Computed values

## amorphous HfO2 with 6.7 OH per nm², reaction Hf(NMe2)4 → HfC8H24N4(H)* (in which the surface's O-H bond parts, with what it took from the surface in brackets; Hf(NMe2)4 = tetrakis(dimethylamido)hafnium) at a full inhibitor layer of (dimethylamino)trimethylsilane (bound by SiMe3(NMe2) + H* → SiC3H9* + C2H7N; 2.5 per nm²), 1.19 nm² cell, gas at 10 Pa
transition-state theory on HSE06-D3(BJ)//r²SCAN+rVV10 results
remark: not checked against measurements; a product has no bond to the surface, and might desorb; one patch of a glass that a learned potential made; the product can fall back, so it assumes a further step that takes 1 s; with estimated vibrations
log10(net TOF / s⁻¹) at 150 °C, without competing reactions: -13.1
log10(net TOF / s⁻¹) at 250 °C, without competing reactions: -14.6
log10(net TOF / s⁻¹) at 350 °C, without competing reactions: -15.6

## amorphous SiO2 with 4.1 OH per 100 Å² of surface, reaction O-H* + RuCpEt(CO)2 → O-Ru(C5H5)(CO)2* + C2H6 (RuCpEt(CO)2 = dicarbonyl(cyclopentadienyl)(ethyl)ruthenium) at a full inhibitor layer of (dimethylamino)trimethylsilane (bound by SiMe3(NMe2) + H* → SiC3H9* + C2H7N; 2.8 per nm²), less one molecule per cell,, 1.45 nm² surface unit cell, gas-phase pressure of 10 Pa
transition-state theory on r²SCAN+rVV10 results
remark: not checked against measurements; a spectator ligand has slipped on or left its metal; one patch of a glass that a learned potential made; the slab has a lower form; with estimated vibrations
log10(net TOF / s⁻¹) at 150 °C, without competing reactions: -24.9
log10(net TOF / s⁻¹) at 250 °C, without competing reactions: -20.4
log10(net TOF / s⁻¹) at 350 °C, without competing reactions: -17.3

## TiN (100), bare, reaction [C8H10N]* + Ru(EtCp)2 → EtCp* + [C8H10N]Ru(EtCp)* (Ru(EtCp)2 = bis(ethylcyclopentadienyl)ruthenium) at a full inhibitor layer of N,N-dimethylaniline (bound by PhNMe2 → C8H10N* + ½ H2; 2.2 per nm²), 1.78 nm² surface unit cell, gas-phase pressure of 10 Pa
transition-state theory on rev-vdW-DF2//r²SCAN+rVV10 results
remark: not checked against measurements; from a constrained structure, not a true saddle; its electronic state is in doubt; the final products' energy is unknown; with estimated vibrations
log10(net TOF / s⁻¹) at 150 °C, without competing reactions: -75.5
log10(net TOF / s⁻¹) at 250 °C, without competing reactions: -61.3
log10(net TOF / s⁻¹) at 350 °C, without competing reactions: -51.6

## amorphous TiO2 with 4.1 OH per nm², reaction O-H* + Ru(dmbd)(CO)3 → O-Ru(CO)3(dmbd·H)* (Ru(dmbd)(CO)3 = tricarbonyl(2,3-dimethylbutadiene)ruthenium), 1.46 nm² cell, gas at 10 Pa
transition-state theory on HSE06-D3(BJ)//r²SCAN+rVV10 results
remark: r2SCAN+rVV10 missed its lab check on sticking probabilities; a lower path may exist; one patch of a glass that a learned potential made; the product can fall back, so it assumes a further step that takes 1 s
log10(net TOF / s⁻¹) at 150 °C, without competing reactions: -7.3
log10(net TOF / s⁻¹) at 250 °C, without competing reactions: -8.7
log10(net TOF / s⁻¹) at 350 °C, without competing reactions: -9.8
log10(net TOF / s⁻¹) at 450 °C, without competing reactions: -10.5

## hydroxylated m-ZrO2(-111) with 4.5 bridging OH/nm², reaction O-H* + Ru(EtCp)2 → O-Ru(EtCp)* + EtCpH (Ru(EtCp)2 = bis(ethylcyclopentadienyl)ruthenium) at a full inhibitor layer of bis(dimethylamino)dimethylsilane (bound by SiMe2(NMe2)2 + H* → SiC4H12N* + C2H7N; 2.3 per nm²), less one molecule per cell,, 1.33 nm² surface unit cell, gas-phase pressure of 10 Pa
transition-state theory on HSE06-D3(BJ)//r²SCAN+rVV10 results
remark: not checked against measurements; with estimated vibrations
log10(net TOF / s⁻¹) at 150 °C, without competing reactions: -21.4
log10(net TOF / s⁻¹) at 250 °C, without competing reactions: -17.1
log10(net TOF / s⁻¹) at 350 °C, without competing reactions: -14.6

## amorphous Al2O3 with 7.2 OH per 100 Å² of surface, reaction O-H* + AlMe2(OiPr) → O-AlMe2* + iPrOH (AlMe2(OiPr) = isopropoxodimethylaluminium) at a full inhibitor layer of (dimethylamino)trimethylsilane (bound by SiMe3(NMe2) + H* → SiC3H9* + C2H7N; 2.7 per nm²), 1.11 nm² surface unit cell, gas-phase pressure of 10 Pa
transition-state theory on ωB97M-V//r²SCAN+rVV10 results
remark: not checked against measurements; from a constrained structure, not a true saddle; one patch of a glass that a learned potential made; the slab has a lower form; the top may be a constrained point on the way into the layer; with estimated vibrations
log10(net TOF / s⁻¹) at 150 °C, without competing reactions: -0.7
log10(net TOF / s⁻¹) at 250 °C, without competing reactions: -1.7
log10(net TOF / s⁻¹) at 350 °C, without competing reactions: -2.4

## clean Ru(0001) surface, reaction Ru(dmbd)(CO)3 → C9H9O3Ru* + H* (by C-H scission; Ru(dmbd)(CO)3 = tricarbonyl(2,3-dimethylbutadiene)ruthenium) at a full inhibitor layer of butylphosphonic acid (bound by BuPO3H2 → PC4H10O3* + ½ H2; 5.7 per nm²), less one molecule per cell,, 1.57 nm² surface unit cell, gas-phase pressure of 10 Pa
transition-state theory on rev-vdW-DF2//r²SCAN+rVV10 results
remark: not checked against measurements; from a constrained structure, not a true saddle; the final products' energy is unknown; the reference layer relaxed to a lower form; with estimated vibrations
log10(net TOF / s⁻¹) at 150 °C, without competing reactions: -46.6
log10(net TOF / s⁻¹) at 250 °C, without competing reactions: -38.2
log10(net TOF / s⁻¹) at 350 °C, without competing reactions: -32.5

## clean Cu(111) surface, reaction HfCp(NMe2)3 → C11H22HfN3* + H* (by C-H scission; HfCp(NMe2)3 = (cyclopentadienyl)tris(dimethylamido)hafnium) at a full inhibitor layer of benzenethiol (bound by PhSH → C6H5S* + ½ H2; 5.4 per nm²), 1.48 nm² surface unit cell, gas-phase pressure of 10 Pa
transition-state theory on optB88-vdW//r²SCAN+rVV10 results
remark: not checked against measurements; a surface atom is drawn up, over an unknown barrier; from a constrained structure, not a true saddle; its electronic state is in doubt; the final products' energy is unknown; with estimated vibrations
log10(net TOF / s⁻¹) at 150 °C, without competing reactions: -31.9
log10(net TOF / s⁻¹) at 250 °C, without competing reactions: -26.3
log10(net TOF / s⁻¹) at 350 °C, without competing reactions: -22.5

## bare Mo(110), reaction MoO2Cl2 → MoO2Cl* + Cl* at a full inhibitor layer of trimethoxy(phenyl)silane (bound by SiPh(OMe)3 → SiC9H13O3* + ½ H2; 1.3 per nm²), less one molecule per cell,, 1.54 nm² cell, gas at 10 Pa
transition-state theory on optB88-vdW//r²SCAN+rVV10 results
remark: not checked against measurements; an upper limit; with estimated vibrations
log10(net TOF / s⁻¹) at 250 °C, without competing reactions: 4.2
log10(net TOF / s⁻¹) at 400 °C, without competing reactions: 4.2
log10(net TOF / s⁻¹) at 550 °C, without competing reactions: 4.1

## clean W(110) surface, reaction MoCl5 → MoCl4* + Cl* at a full inhibitor layer of 1,3-diisopropylimidazol-2-ylidene (bound by IiPr → C9H15N2* + ½ H2; 1.3 per nm²), less one molecule per cell,, 1.48 nm² surface unit cell, gas-phase pressure of 10 Pa
transition-state theory on rev-vdW-DF2//r²SCAN+rVV10 results
remark: not checked against measurements; from a constrained structure, not a true saddle; with estimated vibrations
log10(net TOF / s⁻¹) at 250 °C, without competing reactions: 4.1
log10(net TOF / s⁻¹) at 400 °C, without competing reactions: 4.1
log10(net TOF / s⁻¹) at 550 °C, without competing reactions: 4.0

## native oxide of molybdenum, modeled as amorphous MoO3 with 4.1 OH per nm², reaction O-H* + Hf(NMe2)4 → O-Hf(NMe2)3* + HNMe2 (Hf(NMe2)4 = tetrakis(dimethylamido)hafnium) at a full inhibitor layer of ethanol (bound by EtOH + OH* → C2H5O* + H2O; 3.4 per nm²), 1.46 nm² surface unit cell, gas-phase pressure of 10 Pa
transition-state theory on r²SCAN+rVV10 results
remark: not checked against measurements; a structure isn't fully relaxed; from a constrained structure, not a true saddle; may be too low, as electrons probably enter the slab's coarsely sampled conduction band; one patch of a glass that a learned potential made; with estimated vibrations
log10(net TOF / s⁻¹) at 150 °C, without competing reactions: 2.6
log10(net TOF / s⁻¹) at 250 °C, without competing reactions: 3.9
log10(net TOF / s⁻¹) at 350 °C, without competing reactions: 3.6

## β-Si3N4(0001) with 6.0 OH and 6.0 NH per nm², carrying the product of Mo(CO)6 → Mo(CO)5* + CO, reaction Mo(CO)5* + H2 → Mo(CO)5(H2) (which leaves the surface), 1.50 nm² surface unit cell, gas-phase pressure of 10 Pa
transition-state theory on HSE06-D3(BJ)//r²SCAN+rVV10 results
remark: not checked against measurements; the saddle may be that of another motion; the slab has a lower form
log10(net TOF / s⁻¹) at 150 °C, without competing reactions: -2.8
log10(net TOF / s⁻¹) at 250 °C, without competing reactions: -1.4
log10(net TOF / s⁻¹) at 350 °C, without competing reactions: -0.4
log10(net TOF / s⁻¹) at 450 °C, without competing reactions: 0.3

## clean Pt(111) surface, reaction MoF6 → MoF5* + F*, 1.07 nm² surface unit cell, gas-phase pressure of 10 Pa
transition-state theory on optB88-vdW//r²SCAN+rVV10 results
remark: r2SCAN+rVV10 missed its lab check on sticking probabilities; a higher saddle may lie on the way; a structure isn't fully relaxed; its electronic state is in doubt; the product can fall back, so it assumes a further step that takes 1 s
log10(net TOF / s⁻¹) at 150 °C, without competing reactions: -15.6
log10(net TOF / s⁻¹) at 250 °C, without competing reactions: -14.7
log10(net TOF / s⁻¹) at 350 °C, without competing reactions: -14.1
log10(net TOF / s⁻¹) at 450 °C, without competing reactions: -13.6

## W native oxide, modeled as a-WO3 with 4.1 OH/nm², reaction Hf(NMe2)4 → HfC8H24N4(H2)* (in which the surface's O-H bond parts, with what it took from the surface in brackets; Hf(NMe2)4 = tetrakis(dimethylamido)hafnium) at a full inhibitor layer of trimethoxy(propyl)silane (bound by Si(nPr)(OMe)3 + H* → SiC5H13O2* + CH4O; 2.0 per nm²), less one molecule per cell,, 1.46 nm² surface unit cell, gas-phase pressure of 10 Pa
transition-state theory on r²SCAN+rVV10 results
remark: not checked against measurements; from a constrained structure, not a true saddle; one patch of a glass that a learned potential made; the final products' energy is unknown; with estimated vibrations
log10(net TOF / s⁻¹) at 150 °C, without competing reactions: -38.0
log10(net TOF / s⁻¹) at 250 °C, without competing reactions: -31.8
log10(net TOF / s⁻¹) at 350 °C, without competing reactions: -27.6

## amorphous InGaZnO4 with 6.9 OH per 100 Å² of surface, reaction O-H* + Ru(EtCp)2 → O-Ru(EtCp)* + EtCpH (Ru(EtCp)2 = bis(ethylcyclopentadienyl)ruthenium) at a full inhibitor layer of butanethiol (bound by BuSH + OH* → C4H9S* + H2O; 5.2 per nm²), less one molecule per cell,, 1.16 nm² surface unit cell, gas-phase pressure of 10 Pa
transition-state theory on optB88-vdW//r²SCAN+rVV10 results
remark: not checked against measurements; a higher saddle may lie on the way; a lower path may exist; a spectator ligand has slipped on or left its metal; one patch of a glass that a learned potential made; the reference layer relaxed to a lower form; the slab has a lower form; with estimated vibrations
log10(net TOF / s⁻¹) at 150 °C, without competing reactions: -38.0
log10(net TOF / s⁻¹) at 250 °C, without competing reactions: -31.1
log10(net TOF / s⁻¹) at 350 °C, without competing reactions: -26.3